DFT results

Al$_{5}$InN$_{6}$ [#10], $\mathrm{V_{Al}}^{0}$ (site 3 of 3), cell size N$_{atoms}$ = 24 / DFT (PBEsol) / average outward relaxation of the first-neighbor shell around the defect: 0.093 Å / maximum host-atom displacement: 0.112 Å
Ge$_{2}$SeTe [#11] / DFT-LDA (remark: doubtful: the gap is so narrow that the bands may be crossed or inverted) / calculated electronic band gap: 0.14 eV
MoSi$_{3}$C$_{4}$ [#156], $\mathrm{V_{C}}^{0}$ (site 3 of 4), cell size N$_{atoms}$ = 32 / LAK / density of states within about 0.4 eV of the Fermi energy: 0.319 states/eV per atom
Ni$_{3}$Zn [#221], $\mathrm{Cu_{Zn}}$, 12.5% Cu-doped / DFT (PBEsol) / density of states within about 0.4 eV of the Fermi energy: 1.264 states/eV per atom / spin polarization around the Fermi energy: -31.48 % / cell spin magnetic moment: 9.172 μB / maximum local spin moment: 0.401 μB
In$_{4}$GaP$_{5}$ [#44], (100) surface plane, thickness t = 4.1 Å / DFT (PBEsol) / average nearest-neighbor distance ⟨d$_{NN}$⟩: 2.412 Å / film thickness (nucleus to nucleus): 2.684 Å / closest atom–atom distance: 2.288 Å
rock-salt PbSe [#225] / DFT (PBE) / lattice constant a: 6.208 Å / crystal density: 7.945 g/cc / average nearest-neighbor distance ⟨d$_{NN}$⟩: 3.104 Å / closest atom–atom distance: 3.104 Å [experimental value: a = 6.12 Å (rock-salt, 300 K), density 8.269 g/cm³ (clausthalite, X-ray)]
BeTe [#216] / DFT (PBEsol) / ΔE$_{f}$: -0.35 eV per atom
Li$_{3}$Al$_{2}$GaO$_{6}$ [#12], (010) surface plane, thickness t = 8.5 Å / r2SCAN meta-GGA / calculated smallest direct gap: 4.114 eV
TiSnS$_{3}$Se [#156], $\mathrm{Se_{S}}^{0}$ (site 1 of 6), 36-atom supercell, referenced to the pure elements / DFT-LDA (remark: doubtful: it includes the strain energy of another functional's geometry) / energy of formation: 0.43 eV
LiCuAl$_{10}$O$_{16}$ [#10] / DFT (PBEsol) / ΔE$_{f}$: -2.84 eV per atom
PtPdSe$_{2}$S$_{2}$ [#14] / DFT (PBE) / hole conductivity effective mass (directional harmonic mean): 0.647 m_0
ZrMoS4 [Pmma] / PBE+D3(BJ) / density of states within about 0.4 eV of the Fermi energy: 0.550 states/eV per atom
Sn$_{2}$AsPCl$_{2}$ [#6], sheet, 3-layer / PBEsol+D3(BJ) (remark: doubtful) / IP: 4.07 eV
LuZrPtAu$_{3}$ [#8] / DFT (PBE) / ΔE$_{f}$: -0.86 eV per atom
zinc-blende InN, $\mathrm{V_{In}}^{0}$, cell size N$_{atoms}$ = 32 / vdW-DF-cx / calculated ε(lowest unoccupied) − ε(highest occupied): 0.000 eV
CdIn$_{2}$Se$_{3}$S [#1] / r2SCAN meta-GGA / crystal density: 5.069 g/cc / average nearest-neighbor distance ⟨d$_{NN}$⟩: 2.548 Å / lattice constant a: 5.877 Å / b lattice parameter: 5.907 Å / c-axis length: 7.094 Å / average distance from Se to its 3 nearest neighbors: 2.625 Å